Simulation summary

Within DFT-r2SCAN, the (0001) face of hexagonal CaMg3Cu3 [P6_3/m, No. 176] (slab thickness = 6.3 Å) is found to have a calculated energy gap of 0.00 eV.
N at the O position (site 3 of 5) in monoclinic Lu2TiSiO7 [Cm, No. 8] (substitution level 1/21) was studied in vdW-DF-C09 (remark: doubtful: it includes the strain energy of another functional's geometry), where its substitutional energy equals 4.93 eV.
Within DFT-r2SCAN, neutral Zn on the P site in orthorhombic SrCaZnPAs [Cmc2_1, No. 36] (periodic cell with 30 atoms) (remark: doubtful: the result may have an error that comes from the set-up or the analysis) is found to have a maximum atom-resolved spin moment of 0.149 Bohr magnetons.
Experimentally, CoPt3 (Pm-3m) has an ordered moment of 1.64 μB (Cu3Au type, for Co, atomically ordered). cubic CoPt3 [Pm-3m, No. 221] was studied in DFT-PBEsol, where its density of electronic states g(E) within roughly 0.4 eV on either side of the Fermi level equals 1.324 states/eV per atom, its spin polarization near the Fermi level equals -44.31 % and its maximum atom-resolved spin moment equals 1.878 Bohr magnetons.